First-principles data

MACE-MPA-0+D3(BJ) (machine-learned potential) gives InSb3SeTe5 in Cm, no. 8 a formation energy from the elements of -0.14 eV atom⁻¹. rev-vdW-DF2 gives Lu2Ge2O5 in P-3m1, no. 164 a formation energy from the elements of -2.39 eV atom⁻¹. DFT-r2SCAN gives PbAl2HfO6 in P4/mmm a formation energy from the elements of -2.79 eV atom⁻¹. r2SCAN+rVV10 gives PtNbS2Se2 in P-6m2, no. 187 (remark: doubtful: it includes the strain energy of another functional's geometry) a formation energy from the elements of -0.59 eV atom⁻¹. PBE+D3(BJ) predicts that Sn3NbS8 in P-6m2, no. 187 has a formation energy from the elements of -0.45 eV atom⁻¹. rSCAN predicts that Nb4AsP3 in Cm, no. 8 (remark: doubtful: it includes the strain energy of another functional's geometry) has a formation energy from the elements of -1.00 eV atom⁻¹. DFT-PBE gives Al6TaTi in P4/mmm, no. 123 a formation energy from the elements of -0.36 eV atom⁻¹. DFT-PBE predicts that Co2CSe in Pmn2_1, no. 31 has a formation energy from the elements of 0.15 eV atom⁻¹. DFT-PBEsol predicts that perovskite PdCaH3 in Pm-3m, no. 221 has a formation energy from the elements of -0.61 eV atom⁻¹. DFT-PBE predicts that AlCoIr2 in P3m1, no. 156 (remark: doubtful: it includes the strain energy of another functional's geometry) has a formation energy from the elements of -0.14 eV atom⁻¹. DFT-PBE predicts that Co7Nb4Ge6 in Im-3m, no. 229 (remark: doubtful: it includes the strain energy of another functional's geometry) has a formation energy from the elements of -0.31 eV atom⁻¹. DFT (LDA) predicts that Nb2Hf2CN3 in Pm, no. 6 (remark: doubtful: it includes the strain energy of another functional's geometry) has a formation energy from the elements of -1.78 eV atom⁻¹. DFT-PBE predicts that NbYCd2O6 in Cc, no. 9 has a formation energy from the elements of -2.21 eV atom⁻¹. PET-OMAD-S (machine-learned potential) gives PdPt3 in Cmmm, no. 65 a formation energy from the elements of -0.04 eV atom⁻¹. DFT-PBE gives TaTi3Si4 in Pmmm, no. 47 a formation energy from the elements of -0.46 eV atom⁻¹. rSCAN predicts that LiSbS2 in P-3m1, no. 164 (remark: doubtful: it includes the strain energy of another functional's geometry) has a formation energy from the elements of -0.71 eV atom⁻¹.